DFT results

CoSi–Si(110) interface, with segregated Sc / r2SCAN with HSE06 band edges (remark: this method failed its lab check) / electron barrier: 0.31 eV / hole barrier: 0.80 eV
WSi2 on F-terminated diamond(111) / r2SCAN with HSE06 band edges (remark: this method failed its lab check) / electron barrier: 0.95 eV / hole barrier: 4.35 eV
OsB2–GaN(000-1) interface / r2SCAN with HSE06 band edges (remark: this method failed its lab check) / electron barrier: 0.50 eV / hole barrier: 2.66 eV
K–β-Ga2O3(001) interface / r2SCAN with HSE06 band edges (remark: this method failed its lab check) / electron barrier: -0.29 eV / hole barrier: 4.47 eV
YIn–SiGe(110) interface / r2SCAN with HSE06 band edges (remark: this method failed its lab check) / electron barrier: 0.67 eV / hole barrier: 0.36 eV
a-HfO2–1L MoS2 interface / r2SCAN with hybrid band edges (remark: a learned potential made the glass; this method failed its lab check) / electron barrier: 2.431 eV / hole barrier: 1.713 eV
cubic TiW(110) [bcc (110)]/rhombohedral Ba3V2O8(01-12) interface / r2SCAN+rVV10 with HSE06 band edges (remark: this method failed a lab check: a barrier's change between two metals on one substrate) / electron barrier: 0.58 eV / hole barrier: 4.77 eV
1L SnO on a Nb2CS2 electrode / r2SCAN+rVV10 with HSE06 band edges (remark: this method failed a lab check: a barrier's change between two contacts, against spectra) / electron barrier: 3.052 eV / hole barrier: 0.937 eV